Computed values

When vanadium niobium carbide (V2Nb4C3) (P-3m1, no. 164) is calculated with r2SCAN+SOC, the V/N is 13.1 Å³/atom.
We ran DFT-r2SCAN on LaSi2Ge3 (Imm2) and found that its E_f is -0.21 eV/atom.
When TiSi4C5 (Imm2, no. 44) is calculated with DFT-PBEsol, the bulk modulus K is 208 GPa.
When CoSnCl5F (P1, no. 1) (at 1 GPa) is calculated with PET-OMat-S (machine-learned potential) (remark: without LO-TO splitting), the highest optical phonon frequency at Γ is 382 cm-1.
When SrPdMnSiGe (C2, no. 5) is calculated with DFT-PBEsol, the calculated band gap E_g is 0.00 eV.
We ran r2SCAN+D3(BJ) on Ba2Al2O5 (I-42m) and found that its electron effective mass m* is 0.58 m0.
When TiPtS2Se2 (P3m1) is calculated with MS2 (remark: doubtful: it includes the strain energy of another functional's geometry), the E_f is -0.81 eV/atom.
We ran MACE-MPA-0 (machine-learned potential) on lithium iron hafnium oxide (LiFeHf2O6) (R3, no. 146) (on the lattice of LiFeTi2O6) and found that its softest optical mode frequency at q = 0 (negative if unstable) is 121.4 cm-1.
When V3Zn6Al2Ga intermetallic (C2/m, no. 12) (at 8 GPa) is calculated with AM05, the electronic DOS in a window of about ±0.4 eV centered on the Fermi energy is 0.385 states/eV per atom.
When TiVI6 (P-31m) is calculated with r2SCAN+D3(BJ) (remark: not the ground state), the density is 4.964 g/cc, the avg. NN distance r_NN is 2.764 Å, the a is 7.101 Å, the c-axis length is 6.589 Å and the mean bond length between the Ti site and its 6 nearest neighbours is 2.761 Å.
We ran DFT-HSE06 on VRh3 (Pm-3m) (+2.4% uniaxial strain along [001], other dimensions held) (remark: without LO-TO splitting) and found that its highest optical phonon frequency at Γ is 239 cm-1.
We ran DFT-r2SCAN on Sr2Ca4TeSeS4 (C2) and found that its E_f is -2.32 eV/atom.